DFT results

When a selenium substitutional on oxygen in alpha-quartz SiO2 (P3221, #154) (net spin 1 μB at charge -1 and 0 μB at charge -2, in a metastable form at charge -2) is calculated with DD-r2SCAN (remark: one charge is never the lowest (negative U); it has rearranged away from the named sites; one vibration describes it poorly; such values missed their lab check), the dimensionless Huang–Rhys coupling constant S for the defect relaxing in charge state -1 from its charge -2 geometry is 150, the energy of the effective phonon mode at charge -1, 1D configuration coordinate for the -1/-2 transition is 20 meV, the dimensionless Huang–Rhys coupling constant S for the defect relaxing in charge state -2 from its charge -1 geometry is 76, the energy of the effective phonon mode at charge -2, 1D configuration coordinate for the -1/-2 transition is 21 meV and the emission linewidth at 0 K for hole capture by the -2 charge state is 0.52 eV.
When a hafnium vacancy defect in monoclinic HfO2 (net spin 0 μB at charge -2 and 1 μB at charge -3, in a metastable form at charge -3) is calculated with DD-r2SCAN (remark: one charge is never the lowest (negative U); a lower electronic state was found; one vibration describes it poorly; such values missed their lab check), the dimensionless Huang–Rhys coupling constant S for the defect relaxing in charge state -2 from its charge -3 geometry is 43, the energy of the effective phonon mode at charge -2, 1D configuration coordinate for the -2/-3 transition is 70 meV, the dimensionless Huang–Rhys coupling constant S for the defect relaxing in charge state -3 from its charge -2 geometry is 130 and the energy of the effective phonon mode at charge -3, 1D configuration coordinate for the -2/-3 transition is 33 meV.
We ran DD-r2SCAN on a germanium substitutional on nitrogen in beta-Si3N4 (on the N site with 3 Si neighbours at a mean 1.73 Å, net spin 0 μB at charge +3 and 1 μB at charge +2, in a metastable form at charge +3) (remark: a lower electronic state was found; one charge is never the lowest (negative U); one vibration describes it poorly; such values missed their lab check) and found that its dimensionless Huang–Rhys coupling constant S for the defect relaxing in charge state +3 from its charge +2 geometry is 31, its energy of the effective phonon mode at charge +3, 1D configuration coordinate for the +3/+2 transition is 37 meV, its dimensionless Huang–Rhys coupling constant S for the defect relaxing in charge state +2 from its charge +3 geometry is 45, its energy of the effective phonon mode at charge +2, 1D configuration coordinate for the +3/+2 transition is 39 meV and its emission bandwidth at 0 K for electron capture by a center of charge +3 is 0.49 eV.